Calculated properties

At the r2SCAN meta-GGA level, the Mössbauer signal from 193Ir nuclei in Ca₆Ir₂In in Immm shows a site-averaged isomer shift δIS (rel. to Ir metal) of 1.90 mm/s.